Computed values

compound & space group & system & measured & theory & result \\
\hline
SnPtTe4 & P2/m & In substituting for Sn, 1 in 4 & - & PBE+D3(BJ) & D(E) averaged from about 0.4 eV below to about 0.4 eV above EF 0.382 states/eV per atom \\
InAlO3 & C2/m & - & - & PBEsol & mean separation ⟨d⟩ between aluminum and its 4 closest neighbors 1.791 Å \\
NaBiSSe & R3m, #160 & (112̄0) surface plane, 8.2 Å thick & - & PBEsol & computed band-gap energy 1.64 eV \\
B1 ZnO & - & (001) surface plane, 4.3 Å thick & ZnO (P63mc): electron affinity = 4.2 eV (approximate value) & PBEsol & electron affinity (EA) 4.47 eV \\
AlAs & - & - & band gap = 2.15 eV (zincblende, 298 K) & GW (G₀W₀@PBEsol) & computed band-gap energy 1.92 eV \\
Pt2Mo-type VNi₂ & - & (001) surface plane, 18.8 Å thick & - & PBEsol & E_surf 3.04 J m-2 \\
Ti5AlI2 & I4/mmm & sheet, 2 layers & - & optB88-vdW & D(E) averaged from about 0.2 eV below to about 0.2 eV above EF 1.029 states/eV per atom \\
wurtzite AlP & P6₃mc, #186 & (101̄0) surface plane, 10.0 Å thick & - & revTPSS & electron affinity (EA) 3.80 eV \\
BaSrBi & Imm2, #44 & (100) surface plane, 5.1 Å thick & - & PBEsol & electron affinity (EA) 2.00 eV \\
VSnO₄ & Cmmm, #65 & neutral oxygen vacancy (next to 1 Sn and 2 V), supercell of 24 atoms & - & PBEsol & average outward movement of the atoms coordinating the defect site 0.295 Å; maximum host-atom displacement 0.382 Å \\
Si₄C₃Ge & Pmm2, #25 & gallium substituting for silicon (next to 2 C), site fraction 1/16 & - & LDA & D(E) averaged from about 0.4 eV below to about 0.4 eV above EF 0.072 states/eV per atom \\
AlBN₂ & R3m, #160 & - & - & r²SCAN & lattice constant a 2.848 Å; lattice parameter c 27.90 Å \\